At the AM05 level, NbRh2Zn in Fm-3m shows a density of states within about 0.2 eV of the Fermi energy of 0.794 states/eV per atom and a Fermi-surface average of vF of 2.678 10⁵ m/s.

At the optB88-vdW level, La2CrIr3P4 in P-4m2 shows a density of states within about 0.2 eV of the Fermi energy of 0.391 states/eV per atom, a spin polarisation of the electronic states near the Fermi level of 12.62 % and a maximum spin magnetic moment on a single atom of 2.495 μ_B.

According to HSE06, MgScTa in I4mm has a density of states within about 0.2 eV of the Fermi energy of 0.322 states/eV per atom and a Fermi-surface average of vF of 3.939 10⁵ m/s.

At the r²SCAN+rVV10 level, TaAg in P4/nmm shows a density of states within about 0.2 eV of the Fermi energy of 0.775 states/eV per atom and a Fermi-surface average of vF of 4.354 10⁵ m/s.

At the r²SCAN+rVV10 level, Zr2Al3Ni in R-3m shows a density of states within about 0.2 eV of the Fermi energy of 0.844 states/eV per atom.

At the GGA-PBEsol level, La3Ni2Ge2 in Immm shows a density of states within about 0.2 eV of the Fermi energy of 0.918 states/eV per atom, a Voigt–Reuss–Hill shear modulus of 20.44 GPa, a Hill Young's modulus EH of 56.03 GPa, a Voigt-Reuss-Hill Poisson ratio ν_VRH of 0.371, a polycrystalline longitudinal elastic wave velocity vl of 3.750 km/s and a polycrystalline transverse sound velocity of 1.699 km/s.

According to LDA, Nb4Al in Fmmm (+1.5% [001] uniaxial strain) has a density of states within about 0.2 eV of the Fermi energy of 1.003 states/eV per atom.

At the r²SCAN+D3(BJ)-ATM level, Cr3Si-type V3Ge (+1.8% shear, axes [110] and [001]) shows a density of states within about 0.2 eV of the Fermi energy of 1.398 states/eV per atom, a total energy per atom referenced to zero strain of 0.492 meV/atom and a shear component of the stress tensor of 0.841 GPa.

According to HSE12s, Al5P4As in R-3m has a density of states within about 0.2 eV of the Fermi energy of 0.210 states/eV per atom.

According to HSE06+D3(BJ), HfZrTaTe6 in P3m1 has a density of states within about 0.2 eV of the Fermi energy of 0.276 states/eV per atom.

At the r²SCAN level, Ta3ZnN in Cmcm shows a density of states within about 0.2 eV of the Fermi energy of 0.349 states/eV per atom.

According to GGA-PBEsol, Sr4Au3Sb in I4/mmm (+1% biaxial strain in the (001) plane) has a density of states within about 0.2 eV of the Fermi energy of 0.552 states/eV per atom, a total energy per atom referenced to zero strain of 1.384 meV/atom and a mean in-plane stress σ∥ (positive = tensile) of 0.728 GPa.

At the r²SCAN level, MoMn2Al5 in I4/mmm shows a density of states within about 0.2 eV of the Fermi energy of 0.433 states/eV per atom, a spin polarisation of the electronic states near the Fermi level of 19.20 % and a maximum spin magnetic moment on a single atom of 2.802 μ_B.

According to LDA, cubic Laves phase HfW2 has a density of states within about 0.2 eV of the Fermi energy of 0.422 states/eV per atom, a Voigt–Reuss–Hill shear modulus of 93.96 GPa, a Hill Young's modulus EH of 250.4 GPa, an elastic stiffness constant C11 of 357.8 GPa, an elastic stiffness constant C12 of 194.6 GPa and an elastic stiffness constant C44 of 103.3 GPa.

According to OFR2, TiMnIr6 in P-6m2 has a density of states within about 0.2 eV of the Fermi energy of 0.786 states/eV per atom, a spin polarisation of the electronic states near the Fermi level of 36.15 % and a maximum spin magnetic moment on a single atom of 2.363 μ_B.

At the PBEsol+SOC level, UCo5Si3 in P4/mmm (+1.5% biaxial strain in the (001) plane) shows a density of states within about 0.2 eV of the Fermi energy of 1.503 states/eV per atom, a maximum spin magnetic moment on a single atom of 1.165 μ_B and a magnitude of the largest atomic orbital magnetic moment of 2.063 μ_B.

At the HSE06 level, Ti3Si5Ge in C2 (-2.25% strain along [100], no Poisson relaxation) shows a density of states within about 0.2 eV of the Fermi energy of 0.318 states/eV per atom, a total energy per atom referenced to zero strain of 8.006 meV/atom and a uniaxial tensile stress (negative in compression) of -8.220 GPa.

At the PBEsol+SOC level, MnIrCoPb in F-43m shows a density of states within about 0.2 eV of the Fermi energy of 0.342 states/eV per atom, a maximum spin magnetic moment on a single atom of 3.495 μ_B and a magnitude of the largest atomic orbital magnetic moment of 0.057 μ_B.

At the LDA+SOC level, MnCo in Cmmm (remark: not the ground state) shows a density of states within about 0.2 eV of the Fermi energy of 1.714 states/eV per atom and a maximum spin magnetic moment on a single atom of 0.011 μ_B.

At the LDA level, NbWCN in P3m1 (under 9 GPa) shows a density of states within about 0.2 eV of the Fermi energy of 0.449 states/eV per atom.

According to r²SCAN, Mg2Ni2Si3 in C2/m has a density of states within about 0.2 eV of the Fermi energy of 0.279 states/eV per atom.

According to r²SCAN, Nb2Al in I4/mmm has a density of states within about 0.2 eV of the Fermi energy of 1.018 states/eV per atom, a Fermi-surface average of vF of 2.789 10⁵ m/s, a Voigt–Reuss–Hill shear modulus of 48.65 GPa, a Hill Young's modulus EH of 132.2 GPa, an elastic stiffness constant C11 of 218.9 GPa and an elastic stiffness constant C12 of 150.8 GPa.

According to r²SCAN, Ti2W5 in Fmmm (under biaxial strain of -2.25% in the (001) plane) has a density of states within about 0.2 eV of the Fermi energy of 0.856 states/eV per atom, a total energy per atom referenced to zero strain of 25.10 meV/atom and a mean in-plane stress σ∥ (positive = tensile) of -11.13 GPa.

According to LDA, rocksalt tantalum carbide has a density of states within about 0.2 eV of the Fermi energy of 0.307 states/eV per atom and a Fermi-surface average of vF of 9.624 10⁵ m/s.